Task: estimate the PET-MAD-S 1.6 (machine-learned potential) result for cobalt triphosphide skutterudite (biaxially strained by +1.5% in the (111) plane, cell otherwise fixed).
Answer: strain energy 6.164 meV/atom and average in-plane stress (σxx + σyy)/2 (tensile > 0) 4.501 GPa